Task: estimate the SOGGA result for the (010) surface of PtNiCu6 (C2/m) (5.5 Å film) (remark: doubtful).
Answer: density of states within about 0.2 eV of the Fermi energy 0.623 states/eV per atom

Task: estimate the DFT (r2SCAN) result for a neutral vacant platinum site in cubic Cu₄PtNb (F-43m, cubic) (relative to the pure elements, supercell of 24 atoms).
Answer: E_f 3.6 eV

Q: What does vdW-DF2 give for the (110) surface of Ni2Ge3O8 (C2/m) (4.9 Å film) (remark: doubtful: it includes the strain energy of another functional's geometry)?
A: The E_surf is 1.2 J/m2.

Task: estimate the DFT (PBEsol) result for a (0 0 1)-oriented tetragonal Cu₃Ag₂ surface (P4/nmm, tetragonal) (16.4 Å slab).
Answer: calculated electronic band gap 0.0 eV

Q: What does GAM give for a neutral vacant silver site (9-fold site) in hexagonal Ag₄YMg₆ (P-6m2, hexagonal) (simulation box of 33 atoms)?
A: The density of states within about 0.4 eV of the Fermi energy is 0.443 states/eV per atom.

Q: What does DFT (r2SCAN) give for a (1 0 0)-oriented tetragonal Al₅NiCo₂ surface (I4mm, tetragonal) (4.0 Å slab)?
A: The mean nearest-neighbour (NN) spacing is 2.403 Å, the z_max − z_min of the slab's atomic positions is 2.646 Å and the min. internuclear distance is 2.352 Å.

Task: estimate the r2SCAN+SOC result for a (1 0 0)-oriented tetragonal Bi₃La surface (I4/mmm, tetragonal) (11.8 Å slab).
Answer: density of states within about 0.2 eV of the Fermi energy 0.566 states/eV per atom

Q: What does hybrid DFT (HSE06) give for monoclinic Zn₃MgSe₂TeS (Cm, monoclinic)?
A: The CBM effective mass is 0.17 m_0.